According to PBEsol, a (0001) film of CuAg2 (about 13 Å thick ({111} on the underlying cubic axes), with Au for the outermost Ag) has an avg. NN distance rNN of 2.659 Å, a height difference Δz between the highest and lowest atoms of 10.84 Å and a nearest-neighbor distance between a substituted site and the rest of the film of 2.661 Å.

According to r²SCAN, AgAlTe2 (silver aluminum telluride) (space group Fdd2) has an electron effective mass m* of 0.14 m0.

At the PBEsol level, ZrSrO2 (space group R3m) shows a lowest ω_opt(Γ) (< 0 if imaginary) of 90.42 cm^-1.

At the r²SCAN+D3(BJ)-ATM level, a (11-20)-oriented surface of Ca2NCl (calcium nitride chloride) (space group R-3m) (9.0 Å film) shows a VBM depth below vacuum of 2.92 eV.